Within r2SCAN+rVV10, S-adsorbed ZrN(100) (θ = 19.1 S/nm², initially adsorbate-free surface) (0.84 nm² surface cell) (remark: a rebuilt layer, which a real surface needn't reach; from a provisional projection; the slab may be too thin) is found to have an average ICOHP of the intact Zr–N back bonds before surface modification (lifted surface Zr bonded to 4 added S) of -3.28 eV and a mean ICOHP per surviving Zr–N back bond on the modified surface (lifted surface Zr bonded to 4 of the added S atoms) of -5.37 eV.
Within r2SCAN+rVV10, the (100) face of cubic TaN carrying 2.6 adsorbed hydrogen atoms per nm², with no adsorbates beforehand (0.77 nm² surface cell) (remark: from a provisional projection; r2SCAN+rVV10's magnetism here may be an artefact; the starting surface has a lower form) is found to have an initial mean ICOHP of intact Ta–N backbonds, surface Ta later bonded to 1 added H of -4.08 eV and an average Ta-N back-bond ICOHP after surface modification (unbroken bonds, surface Ta with 1 added H) of -3.58 eV.